Calculated properties

[DFT (r2SCAN)] zuktamrurite (iron diphosphide), temperature: 300: c-axis lattice thermal conductivity at room temperature from the Boltzmann transport equation with r2SCAN = 88.91 W/(m K)
[DFT (r2SCAN)] InAsO3 [Pnma], temperature: 300: c-axis lattice thermal conductivity at room temperature from the Boltzmann transport equation with r2SCAN = 8.58 W/(m K)
[DFT (r2SCAN)] copper selenophosphate [I-42m, no. 121], temperature: 300: c-axis lattice thermal conductivity at room temperature from the Boltzmann transport equation with r2SCAN = 3.13 W/(m K)
[DFT (r2SCAN)] ordered Mg0.75Cd0.25Se [Pmn21, no. 31], temperature: 300: c-axis lattice thermal conductivity at room temperature from the Boltzmann transport equation with r2SCAN = 7.36 W/(m K)
[DFT (r2SCAN)] In3AlN4 [Pmn21], temperature: 300: c-axis lattice thermal conductivity at room temperature from the Boltzmann transport equation with r2SCAN = 55.06 W/(m K)
[r²SCAN+rVV10] CdInPSe [Pmn21], temperature: 300: c-axis lattice thermal conductivity at room temperature from the Boltzmann transport equation with r2SCAN = 7.68 W/(m K)
[DFT (r2SCAN)] AgCd2AlS4 [Pmn21, no. 31], temperature: 300: c-axis lattice thermal conductivity at room temperature from the Boltzmann transport equation with r2SCAN = 1.87 W/(m K)
[DFT (r2SCAN)] ordered MgGeAs0.5P1.5 [C2, no. 5], temperature: 300: c-axis lattice thermal conductivity at room temperature from the Boltzmann transport equation with r2SCAN = 17.61 W/(m K)
[DFT (r2SCAN)] discandium trisulfide [Fddd, no. 70], temperature: 300: c-axis lattice thermal conductivity at room temperature from the Boltzmann transport equation with r2SCAN = 5.14 W/(m K)
[DFT (r2SCAN)] In2Se2S [P61], temperature: 300: c-axis lattice thermal conductivity at room temperature from the Boltzmann transport equation with r2SCAN = 1.66 W/(m K)
[DFT (r2SCAN)] Zn3Ta2O8 [C2/c, no. 15], temperature: 300, grain: 1: c-axis lattice thermal conductivity at room temperature from the Boltzmann transport equation with r2SCAN = 5.66 W/(m K)
[r²SCAN+rVV10] Mg2HgTe3 [Imm2, no. 44], temperature: 300: c-axis lattice thermal conductivity at room temperature from the Boltzmann transport equation with r2SCAN = 1.50 W/(m K)
[DFT (r2SCAN)] ZnIn2GeN4 [I-42m]: c-axis lattice thermal conductivity at room temperature from the Boltzmann transport equation with r2SCAN = 38.95 W/(m K)
[DFT (r2SCAN)] Tb7Cu3Te12 [P31m], temperature: 300: c-axis lattice thermal conductivity at room temperature from the Boltzmann transport equation with r2SCAN = 1.20 W/(m K)
[DFT (r2SCAN)] ordered CuIn0.5Al0.5S2 [I-42m, no. 121], temperature: 300: c-axis lattice thermal conductivity at room temperature from the Boltzmann transport equation with r2SCAN = 6.09 W/(m K)
[r²SCAN+rVV10] Li2HfP2 [P-4m2, no. 115], temperature: 300: c-axis lattice thermal conductivity at room temperature from the Boltzmann transport equation with r2SCAN = 4.89 W/(m K)